First-principles data

With hybrid DFT (HSE06), we obtain for scandium-doped wurtzite AlN (41.7% of cation sites) (single-domain, fully relaxed Al28Sc20N48 supercell, one special quasi-random structure) (remark: uncertain, as one strain is very soft; functionals disagree widely) a piezoelectric tensor component d33 of 39.9 pm/V.
With r2SCAN+rVV10, we obtain for the band of the O-H stretch of OH bonded to Si (3 modes per cell) at the reacting site before the step O-H* + SiPh(OMe)3 → O-SiPh(OMe)2* + MeOH on α-cristobalite SiO2(101) with 4.9 single silanols per nm² (1.6 nm² cell) a mean bond length ⟨r⟩ of the stretching bonds of 0.964 Å and an interatomic force constant along the bond axis, from the Cartesian Hessian of 48.9 eV/Å².
With r2SCAN+rVV10, we obtain for the reaction B-C + HF → B-F + H-C of one molecule with one B-C bond in non-crystalline SiBCN with 8 atom % H (represented by Si28B24N54C8H10) (at one B–C bond (1.59 Å) chosen for its low-lying transition state, where the attacked B has 2 N and 1 C neighbors and the leaving C has 3 B and 1 Si, at 99°, 116° and 126° to the bond) (remark: barely checked against measurements; the glass is a bond-switching model; this glass's gap and easiest reactions may be those of defects; probably about 0.2 eV too low, to judge by coupled cluster on molecules) an energy of the transition state with respect to the separated reactants (free molecule and glass) of 0.05 eV and an E_act with respect to the molecule's most favorable state next to the bond of 0.87 eV.
With LAK on r2SCAN geometries, we obtain for an O atom (bonded to 3 Ga and 1 Zn; 3.27 Å from the defect) at interstitial H (charge -1; as H on metal; nearest metals Ga at 1.6 Å, Zn at 2.5 Å, Ga at 2.7 Å, In at 2.9 Å and In at 3.3 Å) in amorphous phase of In-Ga-Zn-O with 1:4:1 cation stoichiometry (remark: such values missed their lab check; a learned potential made the glass; usually not the lowest form at this charge; the sign means little, as η is near 1) a C_Q(¹⁷O) of 2.29 MHz.
Calculations on the formation of GeH3 and H2 from GeH4 and a free H atom via gas-phase abstraction with PBE0-D3(BJ)//ωB97X-D3(BJ) (remark: the same calculation in ωB97M-V missed its lab check on activation energies) yield an activation enthalpy at 298 K relative to the separated reactants on the doublet surface of -2.0 kJ/mol.
Calculations on an In atom (bonded to 5 O; to 6 O without the defect; 2.22 Å from the defect) at an O vacancy (charge +2; the missing O was bonded to 3 In and 1 Ga; nearest metals In at 2.2 Å, Ga at 2.2 Å, In at 2.4 Å, In at 2.9 Å and Zn at 3.5 Å) in InGaZnO4 (amorphous) with LAK on r2SCAN geometries (remark: such values missed their lab check, which had only other elements; a learned potential made the glass) yield a QCC C_Q for In-115 of 182 MHz.
With DFT-PBEsol, we obtain for N at the Σ19 (116)[1-10] symmetric tilt grain boundary in bcc Mo (1.63 solute atoms per nm²) (remark: the same calculation in r2SCAN missed its lab check) a lowest segregation energy E_seg,min with respect to the most stable solute site in bulk Mo (negative if bound) of -2.12 eV.
With rev-vdW-DF2, we obtain for adsorbed cyclo-CH2CH2CH2CH2CHCH on the (111) surface of iridium (remark: this method missed its lab check on binding energies) an adsorption free energy in the harmonic approximation at 200 °C and 10 Pa of -0.08 eV, an adsorption free energy in the harmonic approximation at 300 °C and 10 Pa of 0.20 eV and an adsorption free energy in the harmonic approximation at 400 °C and 10 Pa of 0.48 eV.
With r2SCAN+rVV10//rev-vdW-DF2, we obtain for the elementary step CHF2* + * → CF2* + H* on Rh(111) (remark: not checked against measurements; the slab's lower magnetic state isn't used) a ΔE_rxn (species adsorbed separately) of -0.49 eV.
Calculations on the aqueous cleavage of the Si-F bond of Si(OSiH3)(OH)2-F (a cluster model of fluorinated SiO2) by water (3 further explicit waters, in pure water, associative path) with PBE0-D3(BJ)/SMD//B3LYP-D4 (remark: this method missed its lab check) yield a reactant-complex free energy at 25 °C, referenced to the free reactants of 4.2 kJ/mol, a free energy of the Si–O bond-forming transition state TS1 relative to the isolated reactants at 25 °C of 39.5 kJ/mol, a Gibbs free energy of the first intermediate (adduct) relative to the separated reactants at 25 °C of 30.6 kJ/mol, a ΔG of TS2 vs. separated reactants (H transfer, 25 °C) of 44.4 kJ/mol, a relative Gibbs energy of the adduct INT2 (25 °C, separated reactants as zero) of 43.8 kJ/mol and a free energy at 25 °C of the third activated complex (cleavage of the Si-F bond) with the separated reactants taken as zero of 70.3 kJ/mol.
With DD-r2SCAN, we obtain for the V_B–C_N pair in boron nitride (space group F-43m, no. 216) (most stable geometry for each charge state) (remark: not checked against measurements) a minimum principal component of the elastic dipole tensor, charge state -2, Fermi level at the valence band maximum (positive for expansion) of -5.2 eV, a second-largest principal value of the elastic dipole tensor P_ij at q = -2 with the Fermi level at the valence band edge (positive sign for expansion) of 15.5 eV and a maximum principal elastic dipole, charge -2, E_F − E_VBM = 0 (positive for expansion) of 15.5 eV.
Calculations on SiF3-NH2 (silicon nitride cluster model) + H3PO4 in water at the first intermediate of Si-N cleavage (3 further explicit waters, etchant at 1 mol/L, associative path; at this point: adduct) with B3LYP-D4/C-PCM yield a length of the Si–N bond to the leaving group of 1.719 Å, a length of the new Si-O bond of 1.702 Å and a bond angle between the newly attached and departing groups of 121 degrees.